| crystal | space group | case | experimental value | method | theoretical band gap Eg [eV] |
|---|---|---|---|---|---|
| beta-silver gallium oxide | - | (100) plane strained biaxially by +0.5% | unstrained AgGaO2 (β, cristobalite structure, Pna21): band gap = 2.18 eV | TM | 0.30 |
| MnAg3Se4 | I-42m | ferromagnetic (101) planes stacked antiferromagnetically | - | PBEsol | 0.00 |